Computed values

Compound & Space group & Theory & Piezoelectric charge coefficient d$_{33}$ along the direction of its maximum [pC/N] & Maximum longitudinal piezoelectric stress coefficient [C/m²] & Maximum effective transverse piezoelectric coefficient e$_{31}$,f [C/m²] & Hydrostatic charge constant (d$_{h}$) [pC/N] & Lowest principal piezoelectric d coefficient (E ∥ polar axis) [pC/N] & Maximum shear-mode piezoelectric charge coefficient [pC/N] \\
\hline
rhombohedral BiFeO3 & R3c & r²SCAN+U & 86.3 & 4.97 & 5.82 & 27.9 & 5.4 & 166.7 \\